Calculated properties

At the DFT (PBE) level, InYN2 (R-3m) shows a calculated E_g (direct) of 1.731 eV. At the HSE06@PBE level, In8Te2Se3S3 (P3m1) shows a calculated E_g (direct) of 0.674 eV. According to GFN1-xTB (tight binding), Si3C2Ge (P3m1) (6 GPa) has an atomic volume of 14.3 Å³/atom. At the DFT (PBE) level, VNbSe4 (P-6m2) shows a mean density of states in a window of roughly ±0.2 eV centred on E_F of 0.611 states/eV per atom, a spin polarization ratio near the Fermi energy of -17.18 % and a max. atomic spin moment m_s of 1.223 μ_B. According to HSE06 hybrid DFT, a sheet of HfZrSnSe6 (on the lattice of HfZrTiSe6) has a calculated band gap E_g of 0.69 eV. At the rev-vdW-DF2 level, ScGe2SbTe5 (P3m1) shows an a-axis length of 4.215 Å, a c-axis length of 17.06 Å, a crystallographic density D_x of 6.010 g/cm3, a nearest-neighbor distance averaged over all atoms of 2.932 Å, a minimum first-shell distance around Te of 2.887 Å and a longest Te bond length in the first coordination shell of 3.260 Å. According to HSE06@PBE, Al3In2P5 (Imm2) (ε_biax = +2% in the (100) plane, all other strains zero) has a calculated band gap E_g of 1.94 eV. According to SevenNet-l3i5+D3(BJ) (machine-learned potential), SrBaTe2O6 (Pm) has an atomic volume of 17.5 Å³/atom. According to LAK, Zn2CuO3 (R3) (5 GPa) has an atomic volume of 11.8 Å³/atom. According to DFT (PBE), CdMg3S4 (Pm-3m) (remark: without LO-TO splitting) has a highest phonon wavenumber at q = 0 (without LO–TO splitting) of 279 cm⁻¹. At the PET-MAD-S 1.6 (machine-learned potential) level, Si2CN (R-3m) shows a G_H of 147.6 GPa, a VRH Young's modulus of 363.4 GPa, a stiffness matrix element C11 of 523.7 GPa, a stiffness matrix element C12 of 105.5 GPa, a stiffness matrix element C13 of 49.38 GPa and a stiffness matrix element C33 of 570.0 GPa. At the DFT-LDA level, Sn2NiAg5 (Pmm2) (9 GPa) shows a longest Sn bond length in the first coordination shell of 2.930 Å and a volume change of -5.925 %. According to PET-OMat-S (machine-learned potential), orthorhombic MgSiN2 has an atomic volume of 10.9 Å³/atom. At the DFT-LDA level, ThCr2Si2-type Pd2LaAs2 (under biaxial strain of -1% in the (001) plane) shows an a-axis length of 4.204 Å, a c-axis length of 10.42 Å, a crystallographic density D_x of 9.049 g/cm3, a nearest-neighbor distance averaged over all atoms of 2.645 Å, a minimum first-shell distance around La of 3.224 Å and a longest La bond length in the first coordination shell of 3.347 Å. According to DFT-LDA, hcp Co (P63/mmc) (+2% uniaxial strain along [0001]) has a calculated band gap E_g of 0.00 eV. When unstrained Co (P63/mmc) is measured, the band gap is 0 eV (a metal, no gap). According to DFT (PBEsol), alpha-GaLiO2 (R-3m) (uniaxial strain ∥ [11-20]: +2.4%, transverse dimensions constant) has a nearest-neighbor distance averaged over all atoms of 2.035 Å, a minimum first-shell distance around O of 1.998 Å and a longest O bond length in the first coordination shell of 2.167 Å.